Formula  Symmetry  System  Method  DOS within ~0.2 eV of EF [states/eV per atom]
hexagonal NbOSe  #186  two-dimensional (2D) nanosheet, 2-layer  LDA (VWN)  1.221